surface step Rh(cyclo[CCH2CH2CHCHCH2CH2CH])* → Rh* + cyclo[CCH2CH2CHCHCH2CH2CH]* on O-precovered Rh(211) (15.0 O nm⁻²), 1.07 nm² cell / r2SCAN+rVV10//rev-vdW-DF2 (remark: the same calculation in rev-vdW-DF2 missed its lab check on clean surfaces' barriers; the surface itself rearranges; the search may have missed a lower arrangement of the layer; a lower path may have been missed; only an estimate, as no saddle converged; the slab's lower magnetic state isn't used) / transition-state energy relative to the adsorbed reactant 1.67 eV
Ti(N(CH3)2)4 adsorbed on Si-terminated C54-TiSi2(111) precovered with 7.7 CH3 per nm², 1.82 nm² cell / r2SCAN+rVV10//rev-vdW-DF2 (remark: the same calculation in rev-vdW-DF2 missed its lab check on clean surfaces; the surface itself rearranges; the clean surface was searched harder than the layer; it binds differently on the clean surface) / ΔE_ads relative to the clean surface (positive = weaker adsorption) 1.40 eV
(-111) surface of monoclinic HfO2, hydroxylated with 2.3 terminal and 2.3 bridging OH per nm², reaction O-H* + Si3H8 → O-SiH2(SiH3)* + SiH4 (first ligand exchange), 1.31 nm² cell / transition-state theory on HSE06-D3(BJ)//r2SCAN+rVV10 (remark: r2SCAN+rVV10 missed its lab check on barriers) / lg(k/s⁻¹) for passage over the barrier from the adsorbed state at 400 °C 6.4
amorphous-phase As2Se3, reaction As-As + HF → As-F + H-As of one molecule with one As-As bond, at one 2.57 Å bond picked for a low transition state, with the attacked As bonded to 2 Se and 1 As, and the leaving As to 2 Se and 1 As at angles of 93° and 104° to the bond / PBE0-D3(BJ) on r2SCAN+rVV10 geometries (remark: a learned potential made the glass) / computed gamma-point energy gap of the simulation cell before exposure to the molecule 2.53 eV / computed supercell band gap at Γ with the unreacted molecule nearby 2.50 eV / computed Γ-point band gap of the product supercell 2.64 eV